At the r2SCAN level, the (100) face of MgYbGe (Pnma) (t_film = 14.4 Å) shows a work function Φ of 2.16 eV.
According to HSE06, the (101) face of Al₄Cu₂Fe (I4/mmm) (t_film = 7.6 Å) has a work function Φ of 4.56 eV.
According to HSE06, the (112̄0) face of TaZr₃C₂N₂ (R3̄m) (t_film = 6.4 Å) has a work function Φ of 3.22 eV.
At the r2SCAN level, the (110) surface of TaMnCo2 (Fm-3m) (4.2 Å film) shows a work function Φ of 4.57 eV.
According to PBEsol, the (112̄0) face of HgAs₂ (P3̄m1) (t_film = 5.5 Å) has a work function Φ of 4.32 eV.
According to TM, the (100) face of Ir₂Ti (Cmmm) (t_film = 7.7 Å) has a work function Φ of 4.78 eV.
At the r2SCAN+rVV10 level, the (111) face of Zn₃Pd (Pm3̄m) (t_film = 8.8 Å) shows a work function Φ of 4.73 eV.
At the r2SCAN level, the (110) face of Heusler InPd₂Ti (t_film = 9.0 Å) shows a work function Φ of 4.24 eV.
According to PBEsol, the (100) surface of LaAg2SnGe (I4mm) (6.6 Å film) has a work function Φ of 3.87 eV.
At the r2SCAN level, the (001) face of In₄IrCa (Pmma) (t_film = 7.4 Å) shows a work function Φ of 3.51 eV.
At the r2SCAN+SOC level, the (010) face of PtY₂Si (Amm2) (t_film = 5.9 Å) shows a work function Φ of 3.65 eV.
According to r2SCAN, a neutral Se vacancy defect (site 3 of 4) in a sheet of WTa₃Se₈ (36-atom supercell) (remark: doubtful: a label or description may not fit the structure that was computed) has a work function Φ of 5.53 eV.
According to PBEsol, the (112̄0) face of CuCoSr₂P₂ (P6̄m2) (t_film = 5.9 Å) has a work function Φ of 3.11 eV.
According to r2SCAN, the (101̄1) face of Au₃Pt₂ (R3̄m) (t_film = 9.8 Å) has a work function Φ of 5.41 eV.
At the HSE06 level, the (0001) face of Mo₄Ti (R3̄m) (t_film = 4.5 Å) shows a work function Φ of 3.59 eV.
According to SOGGA, the (100) face of SnNi₆Se₂ (I4mm) (t_film = 5.5 Å) has a work function Φ of 4.63 eV.